Q: What does SevenNet-0 (machine-learned potential) give for a neutral vacancy on the silicon sublattice in willemite-II trisilicon tetranitride (space group I-43d) (in the silicon-rich limit, using a cell of 28 atoms)?
A: The E_form is 10.1 eV.